Calculated properties

| Compound | Space group | Method | Remark | Energy relative to the composition-weighted average of FePt2Ni and FeCo2Ni in their Pmm2 forms [meV per atom] |
|---|---|---|---|---|
| FeCoPtNi | No. 8 | PBE | doubtful: it includes the strain energy of another functional's geometry | -15.95 |